Calculated properties

Q: What does vdW-DF-cx give for a neutral vacancy on the gallium sublattice (site 2 of 5) in ordered Ga0.625Al0.375P0.25As0.75 in No. 6 (32-atom cell, from the pure elements) (remark: doubtful: it includes the strain energy of another functional's geometry)?
A: The formation energy E_f is 3.13 eV.

Q: What does PET-OMat-S+D3(BJ) (machine-learned potential) give for neutral interstitial nitrogen in H2HgNCl in No. 51 (40-atom cell, from the pure elements)?
A: The formation energy E_f is 2.24 eV.

Task: estimate the r2SCAN+rVV10 result for a neutral vacancy on the tungsten sublattice (site 1 of 2) in W2MoAl3N6 in No. 156 (48-atom cell, from the pure elements) (remark: doubtful: the cells may differ in a second way, such as a distortion that only some of them made, so their differences needn't come from the stated change).
Answer: formation energy E_f 2.03 eV

Q: What does PET-OMat-S (machine-learned potential) give for neutral hafnium on the zirconium site (site 2 of 4) in ordered Hf0.2Zr0.8Se1.4Te0.6 in No. 156 (45-atom cell, from the pure elements) (remark: doubtful: it includes the strain energy of another functional's geometry)?
A: The formation energy E_f is 0.10 eV.

Task: estimate the LDA result for a neutral Te-on-Sn antisite in SnMoTe4 in P-6m2 (24-atom cell, from the pure elements) (remark: doubtful: it includes the strain energy of another functional's geometry).
Answer: formation energy E_f 0.34 eV

Task: estimate the r2SCAN result for a neutral Sn-on-Pb antisite (site 3 of 3) in Pb6SnS7 in Immm (28-atom cell, from the pure elements).
Answer: formation energy E_f 0.59 eV

Q: What does mBEEF give for neutral tellurium on the antimony site in Y8SnSb3Te4 in No. 166 (32-atom cell, from the pure elements) (remark: doubtful: it includes the strain energy of another functional's geometry)?
A: The formation energy E_f is -0.18 eV.

Q: What does r2SCAN give for neutral zirconium on the titanium site in Zr2TiPtSi4 in No. 6 (32-atom cell, from the pure elements)?
A: The formation energy E_f is 0.06 eV.

Q: What does PET-MAD-S 1.6 (machine-learned potential) give for neutral calcium on the platinum site (next to 3 Ca, 2 Ga and 4 Sn) in Ca2Pt2GaSn3 in No. 8 (32-atom cell, from the pure elements)?
A: The formation energy E_f is 2.90 eV.

Q: What does HSE06 give for a neutral Ga-on-Al antisite (next to 4 Ag, 7 Al and 1 Ga) in Ag2GaAl6 in C2/m (27-atom cell, from the pure elements) (remark: doubtful: it includes the strain energy of another functional's geometry)?
A: The formation energy E_f is 0.02 eV.

Q: What does PBEsol give for a neutral vacancy on the arsenic sublattice (site 2 of 2) in TaNb5As2P4 in No. 8 (36-atom cell, from the pure elements)?
A: The formation energy E_f is 4.05 eV.

Q: What does HSE06 give for neutral selenium on the tellurium site in a sheet of CuBiSeTe (32-atom cell, from the pure elements) (remark: doubtful: it includes the strain energy of another functional's geometry)?
A: The formation energy E_f is -0.23 eV.

Task: estimate the optPBE-vdW result for neutral zirconium on the indium site (site 1 of 2) in Zr3In in No. 194 (32-atom cell, Zr-rich) (remark: doubtful: it includes the strain energy of another functional's geometry).
Answer: formation energy E_f 0.41 eV

Q: What does HSE06 give for a neutral H interstitial in RbBe2F5 in C2 (32-atom cell, from the pure elements)?
A: The formation energy E_f is 2.52 eV.

Task: estimate the PET-OMAD-S (machine-learned potential) result for a neutral Pd-on-Au antisite in Pt3Pd4Au in C2/m (32-atom cell, from the pure elements).
Answer: formation energy E_f 0.01 eV

Q: What does r2SCAN give for a neutral vacancy on the aluminum sublattice in GaAlBN3 in No. 4 (36-atom cell, from the pure elements)?
A: The formation energy E_f is 8.03 eV.